Simulation summary

Crystal  Method  Minimum frequency of primitive-cell-doubling phonon modes (r2SCAN+vdW, imaginary shown as negative) [1/cm]  Highest zone-centre mode frequency from r²SCAN, neglecting LO–TO splitting [1/cm]  Lowest zone-centre optical mode frequency calculated with r2SCAN (negative if imaginary) [1/cm]  r2SCAN phonon frequency averaged over all modes [1/cm]  ZPVE (r²SCAN) [meV/atom]  First phonon bandgap edge ratio f_upper/f_lower from vdW-corrected r2SCAN (1 when no gap exists)
zinc silicate-III  r2SCAN+rVV10, harmonic  38.9  1030  67  428  79.5  1.22